Computed values

formula  symmetry  case  method  remark  result  observed
manganese silicon telluride  P-31c, #163  neutral Te-on-Si antisite defect, periodic cell with 44 atoms  DFT-PBEsol  not the ground state; doubtful: the moment doesn't fit the electron count, so bands are partly filled on this k-mesh  mean density of states in a window of roughly ±0.4 eV centred on EF 0.594 states/eV per atom; spin polarization near EF -20.74 %; total spin moment per cell 47.37 μB; maximum site-projected spin moment 4.100 μB  -
Y3AuZn2Ga3  P-62m, #189  -  DFT (r2SCAN)  -  mean density of states in a window of roughly ±0.4 eV centred on EF 0.411 states/eV per atom  -
Cr3Ge  Pm-3n  Fe substituting for Ge, 1 in 8  r²SCAN+rVV10  -  mean density of states in a window of roughly ±0.4 eV centred on EF 0.721 states/eV per atom; spin polarization near EF -1.58 %; total spin moment per cell 3.303 μB; maximum site-projected spin moment 2.558 μB  -
UPS  P4/nmm, #129  -  DFT-PBEsol  -  mean density of states in a window of roughly ±0.4 eV centred on EF 1.578 states/eV per atom; spin polarization near EF 59.04 %; maximum site-projected spin moment 1.619 μB  ordered moment = 1.6 μB (ZrSiS type, for U)
TiNbMo14  Cmmm, #65  -  DFT (r2SCAN)  -  mean density of states in a window of roughly ±0.4 eV centred on EF 0.527 states/eV per atom  -
2H-niobium(IV) selenide  P6_3/mmc, #194  P on the Se site, 1/36 substitution  HSE06+D3(BJ)  doubtful: the cells may differ in a second way, such as a distortion that only some of them made, so their differences needn't come from the stated change  mean density of states in a window of roughly ±0.4 eV centred on EF 0.409 states/eV per atom  -
Hf3Zn3N  Fd-3m  Pb substituting for Hf, 1 in 12  vdW-DF2  -  mean density of states in a window of roughly ±0.4 eV centred on EF 0.570 states/eV per atom  -
Mo3Ir  Pm-3n, #223  Ti on the Mo site, 1/24 substitution  r²SCAN+D3(BJ)  -  mean density of states in a window of roughly ±0.4 eV centred on EF 1.005 states/eV per atom  -